Calculations on a neutral native Ga interstitial in tetragonal YPd5Ga [P4/mmm, no. 123] (calculated in a cell of 28 atoms) with optB88-vdW yield a density of states within about 0.4 eV of the Fermi level of 0.232 states/eV per atom.

With DFT-PBEsol, we obtain for monoclinic RbKIn2Sb2H2 [Pm, no. 6] an energy of mixing from KInSbH and RbInSbH in the R3m structure of 0.271 meV/atom.

With DFT (r2SCAN), we obtain for Nb substituting for Al in purple plague (AuAl2) [Fm-3m] (1 in 16) a density of states within about 0.4 eV of the Fermi level of 0.295 states/eV per atom.

With MACE-MPA-0 (machine-learned potential), we obtain for Fe substituting for Co in MgLa2CoC [P4/mmm] (1 in 6) a substitution energy of 0.07 eV.

With WC, we obtain for the trigonal Mg7In2 (10-10) surface [P-31m, no. 162] (9.5 Å slab) a work function of 3.27 eV.

Calculations on orthorhombic LiAgCuPS4 [Aem2, no. 39] with DFT (r2SCAN) yield a formation energy of -0.58 eV/atom.

With PET-MAD-S 1.6 (machine-learned potential), we obtain for a Pb substitutional on Sb (4-fold site) in orthorhombic LaIrPdSb2 [Cmme, no. 67] (1 in every 12 substituted) a substitution energy of 1.08 eV.

With DFT-PBEsol, we obtain for a Sn substitutional on In (site 1 of 2) in triclinic In2Al4N3P3 [P1, no. 1] (1 in every 4 substituted) a density of states within about 0.4 eV of the Fermi level of 0.151 states/eV per atom.

With WC, we obtain for CoCuAl6 [Pmmm] a density of states within about 0.4 eV of the Fermi level of 0.453 states/eV per atom.

Calculations on the hexagonal Fe3As (0001) surface [P6_3/mmc, no. 194] (8.4 Å slab) with BEEF-vdW yield a work function of 4.54 eV.

Calculations on the half-Heusler TiRhSb (110) surface (4.3 Å slab) with DFT (r2SCAN) yield a computed smallest direct gap of 0.618 eV.

Calculations on P substituting for As (3-fold site) in Tb2NiAs2 [P63/mmc] (1 in 12) with DFT-PBEsol yield a lattice constant a of 4.039 Å, a lattice constant c of 14.03 Å, a mean distance from the doped site to its 3 nearest neighbours of 2.251 Å and a change in volume per atom of -0.752 %.